DFT results

At the HSE06+D3(BJ) level, a 2D sheet of HfPt$_{4}$S$_{2}$Se$_{8}$ (Cm, #8) (2 layers) (remark: doubtful) shows an ionization potential of 5.64 eV.
At the PBEsol level, Ga$_{4}$AlN$_{3}$P$_{2}$ (C2, #5) shows a B$_{0}$ of 133 GPa.
According to r2SCAN, the (110) surface of Pd8Te (I4/mmm) (11.7 Å film) has a density of states N(E) averaged over approximately E$_{F}$ ± 0.2 eV of 1.057 states/eV per atom.
At the r2SCAN+rVV10 level, P substituting for S (site 4 of 4) in Zr2CoS4 (Cm) (5% P) shows a density of states N(E) averaged over approximately E$_{F}$ ± 0.4 eV of 0.223 states/eV per atom, a spin polarisation near the Fermi level of -62.82 %, a total spin moment per cell of 6.025 μ_B and a maximum site-projected spin moment of 1.707 μ_B.
According to r2SCAN, a P$_{N}$ center in Fe$_{3}$PtN (R$\bar{3}$m, #166) (1 in 7) has a density of states N(E) averaged over approximately E$_{F}$ ± 0.4 eV of 0.641 states/eV per atom, a spin polarisation near the Fermi level of -70.16 %, a total spin moment per cell of 61.36 μ_B and a maximum site-projected spin moment of 2.806 μ_B.
At the PBEsol level, NiAgAl$_{2}$ (Fm$\bar{3}$m, #225) shows a density of states N(E) averaged over approximately E$_{F}$ ± 0.4 eV of 0.264 states/eV per atom and a mixing enthalpy with respect to Pm$\bar{3}$m NiAl and Pm$\bar{3}$m AgAl of 41.07 meV/atom.
At the r2SCAN level, a neutral V$_{P}$ center (next to 2 Al and 2 In) in In$_{3}$Al$_{2}$NP$_{4}$ (Cm, #8) (30-atom cell, from the pure elements) shows an E$_{form}$ of 3.07 eV.
At the PBEsol level, a Ga$_{B}$ center (9-fold site) in HfNb$_{2}$B$_{4}$ (Immm, #71) (1 in 20) shows a substitution energy E$_{sub}$ of 2.42 eV.
At the PBEsol level, YIr3AlB (P63/mmc) shows a polycrystalline transverse sound velocity of 2.868 km s⁻¹ and a Debye temperature from elastic constants of 385.6 K.
According to r2SCAN, P substituting for Se (site 2 of 5) in a sheet of W2Mo3Se10 (1 in 20) has an EA of 5.28 eV.
According to r2SCAN+SOC, RaCd$_{2}$P$_{2}$ (11$\bar{2}$0) (P$\bar{3}$m1, #164) (4.4 Å film) has an EA of 2.67 eV.
According to r2SCAN, Ga$_{2}$TeS$_{5}$ (P1, #1) has a computed electronic band gap of 1.90 eV.